Calculated properties

As measured, Cu1 Ga1 Se2 (I-42d) has a formation enthalpy of -316.6 kJ/mol.
Task: estimate the LAK result for Cu1 Ga1 Se2 (P-4m2, No. 115) (remark: doubtful: it includes the strain energy of another functional's geometry).
Answer: formation energy -0.6 eV per atom

Q: What does DFT-PBEsol give for In4AlN2Sb3 (R3m)?
A: The formation energy is 0.2 eV per atom.

Q: What does revTPSS give for Ca5 Cd1 (P4/mmm, No. 123)?
A: The calculated E_gap is 0.0 eV.

Q: What does DFT-PBEsol give for As2 Nb1 Si2 Ta1 (P4mm, No. 99)?
A: The lowest zone-center optical phonon frequency (negative if imaginary) is 99.08 cm⁻¹, the phonon-induced electrical resistivity parallel to the basal plane at 300 K is 40.08 μΩ-cm, the phonon contribution to the c-axis resistivity at 300 K is 46.13 μΩ-cm, the λ is 0.186 and the electron mean free path (EMFP) at 300 K is 10.94 nm.

Task: estimate the PET-OMat-S (machine-learned potential) result for Co3 Fe1 N2 Ni2 Zn2 (Fmmm, No. 69) (remark: doubtful: the cell and its end members may not have kept one structure).
Answer: energy of mixing ΔE_mix (reference states: Fe2NiZnN and Co2NiZnN, both in space group P4/mmm) 1.811 meV atom⁻¹

Q: What does hybrid DFT (HSE06) give for As1 Ca4 Na4 P3 (P-43m, No. 215)?
A: The calculated E_gap is 2.4 eV.

Task: estimate the DFT (r2SCAN) result for Ba3SrHf4O12 (Amm2) (+2.4% biaxial strain in the (001) plane).
Answer: average volume per atom 15 Å³ per atom

Q: What does r2SCAN+rVV10 give for Ni1 Ru2 Y3 (P4/mmm, No. 123)?
A: The average volume per atom is 19 Å³ per atom.